Crystal; Case; Functional; Remark; Result
Si(110), with one H on each top Si atom; etch step Cl2(g) → Cl (on a further Si) + Cl (on the site's own Si and its neighbour Si), with the surface's Si-Si and Si-Si parted (the first reaction of Cl2 near the Si-Si back bond of (*Si)(*SiH)2SiCl), 1.25 nm² cell; transition-state theory on r2SCAN+rVV10; "this method missed its lab check on barriers; a lower path may exist; another bond may react more easily"; "base-10 logarithm of the reaction rate in s⁻¹ per unoccupied site, starting from the gaseous reactant at 1 Torr and 25 °C -5.9; base-10 logarithm of the reaction rate in s⁻¹ per unoccupied site, starting from the gaseous reactant at 1 Torr and 250 °C -2.2; base-10 logarithm of the reaction rate in s⁻¹ per unoccupied site, starting from the gaseous reactant at 1 Torr and 600 °C -0.1; log10 k (k in s⁻¹, reaction from the adsorbed state, 25 °C) 1.0; log10 k (k in s⁻¹, reaction from the adsorbed state, 250 °C) 5.8"
SiO2(101) surface (α-cristobalite) bearing 4.9 OH/nm² as single silanols; "reaction O-Si(OEt)3* + H2O → O-Si(OH)(OEt)2* + EtOH (co-reactant's ligand exchange; following O-H* + Si(OEt)4 → O-Si(OEt)3* + EtOH; the grafted Si is bonded to one O of the surface), A = 1.63 nm² per surface cell"; transition-state theory on HSE06-D3(BJ)//r2SCAN+rVV10; "r2SCAN+rVV10 missed its lab check on barriers; a higher saddle may lie on the way"; "log₁₀ of the rate of crossing the barrier from the gas, per free site, in s⁻¹, at p = 1 Torr and T = 100 °C -8.0; log₁₀ of the rate of crossing the barrier from the gas, per free site, in s⁻¹, at p = 1 Torr and T = 200 °C -6.2; log₁₀ of the rate of crossing the barrier from the gas, per free site, in s⁻¹, at p = 1 Torr and T = 300 °C -5.1; log₁₀ of the rate of crossing the barrier from the gas, per free site, in s⁻¹, at p = 1 Torr and T = 400 °C -4.2; log10 of the surface reaction rate constant in s⁻¹, starting from the adsorbed state, at 100 °C -6.1; log10 of the surface reaction rate constant in s⁻¹, starting from the adsorbed state, at 200 °C -2.4"
Ge(100)-(2×1), with one H on each dimer atom; "etch step Br2(g) → Br (held as an anion, near the surface but with no covalent bond to it) + Br (on a further Ge and a further Ge), with the surface's Ge-Ge parted (the first reaction of Br2 near the Ge-Ge back bond of (*Ge)2GeBr2; once the site has reacted with 1 HBr), 1.28 nm² cell"; transition-state theory on r2SCAN+rVV10; "this method missed its lab check on barriers; another bond may react more easily"; "base-10 logarithm of the reaction rate in s⁻¹ per unoccupied site, starting from the gaseous reactant at 1 Torr and 25 °C 2.0; base-10 logarithm of the reaction rate in s⁻¹ per unoccupied site, starting from the gaseous reactant at 1 Torr and 250 °C 2.0; base-10 logarithm of the reaction rate in s⁻¹ per unoccupied site, starting from the gaseous reactant at 1 Torr and 600 °C 2.0; log10 k (k in s⁻¹, reaction from the adsorbed state, 25 °C) 5.2; log10 k (k in s⁻¹, reaction from the adsorbed state, 250 °C) 8.2; log10 k (k in s⁻¹, reaction from the adsorbed state, 600 °C) 9.8"